Computed values

According to r2SCAN+rVV10, perovskite CaTiO3 with 7 Zr for Ti in 8 formula units (one quasi-random cell, stress-free, space group P-1) (remark: not checked against measurements) has a normalized projection of the VBM onto O atoms of 0.96, a CBM Ti fraction of 0.72, a CBM Zr fraction of 0.17 and a CBM O fraction of 0.09.

At the r2SCAN+rVV10 level, Zr-doped SrTiO3 perovskite (5 Zr replacing Ti per 8 f.u.) (single SQS, zero stress, space group P1) (remark: not checked against measurements) shows a normalized projection of the VBM onto O atoms of 0.97, a CBM Ti fraction of 0.82, a CBM O fraction of 0.08 and a CBM Zr fraction of 0.08.

According to r2SCAN+rVV10, rutile-structured TiO2 (pseudomorphic (110) layer, biaxial strain ε_∥ = -3%, Imma) (remark: not checked against measurements; functionals give different space groups) has a normalized projection of the VBM onto O atoms of 0.96, a CBM Ti fraction of 0.93 and a CBM O fraction of 0.07.

At the r2SCAN+rVV10 level, a (110) superlattice of rock-salt MgO and BeO (4 and 2 cation planes in turn, stress-free, space group P21) (remark: not checked against measurements) shows a normalized projection of the VBM onto O atoms of 0.97, a CBM O fraction of 0.54, a CBM Mg fraction of 0.36 and a CBM Be fraction of 0.10.

At the r2SCAN+rVV10 level, rutile TiO2 codoped with 2 Ta_Ti and 2 N_O per 8 f.u. (lowest-energy config. found, stress σ = 0, s.g. P1) (remark: not checked against measurements) shows a normalized projection of the VBM onto O atoms of 0.61, a normalized projection of the VBM onto N atoms of 0.28, a normalized projection of the VBM onto Ti atoms of 0.10, a CBM Ti fraction of 0.87 and a CBM Ta fraction of 0.09.

At the r2SCAN+rVV10 level, BaO (rock salt) (stress-free, space group Fm-3m) (remark: not checked against measurements) shows a normalized projection of the VBM onto O atoms of 0.85, a normalized projection of the VBM onto Ba atoms of 0.15 and a CBM Ba fraction of 0.97.

According to r2SCAN+rVV10, Zr-doped CaTiO3 perovskite (6 Zr replacing Ti per 8 f.u.) (single SQS, zero stress, space group P21) (remark: not checked against measurements) has a normalized projection of the VBM onto O atoms of 0.96, a CBM Ti fraction of 0.76, a CBM Zr fraction of 0.13 and a CBM O fraction of 0.09.

At the r2SCAN+rVV10 level, CaTiO3 crystallized in a perovskite lattice (Pm phase under (001) epitaxial strain of -3%) (remark: not checked against measurements) shows a normalized projection of the VBM onto O atoms of 0.94, a normalized projection of the VBM onto Ti atoms of 0.05 and a CBM Ti fraction of 0.94.

According to r2SCAN+rVV10, Ca-doped SrTiO3 perovskite (4 Ca replacing Sr per 8 f.u.) (one quasi-random cell, (110) film at -2% biaxial strain, space group Pm) (remark: not checked against measurements; for one orientation of the dopants) has a normalized projection of the VBM onto O atoms of 0.97 and a CBM Ti fraction of 0.93.

According to r2SCAN+rVV10, the Ruddlesden-Popper phase Ca2ZrO4 ((001) film, ε_biaxial = +2%, SG Pbca) (remark: not checked against measurements) has a normalized projection of the VBM onto O atoms of 0.95, a CBM Zr fraction of 0.83, a CBM Ca fraction of 0.13 and a CBM O fraction of 0.05.

At the r2SCAN+rVV10 level, an anatase cell of 8 TiO2 units with 1 La and 1 Ta occupying Ti positions (lowest-energy config. found, stress σ = 0, s.g. P1) (remark: not checked against measurements) shows a normalized projection of the VBM onto O atoms of 0.96 and a CBM Ti fraction of 0.93.